| Formula | Method | Work of separation [J/m²] | Shortest distance across [Å] | Interface dipole [eV] |
|---|---|---|---|---|
| PbSe(100) on As2Te3(201), fit 2 | r²SCAN+rVV10 | 0.303 | 3.27 | 0.000603 |
| SrCu2O2(100) on ZnSnF6(01-12) | r²SCAN+rVV10 | 0.438 | 2.01 | -1.94 |
| Bi2O2S(021) on CaZn2P2(0001) | r²SCAN+rVV10 | 0.678 | 2.01 | -0.706 |
| hexagonal BN(0001) on cubic GeTe(100) | r²SCAN+rVV10 | 0.344 | 3.60 | -0.291 |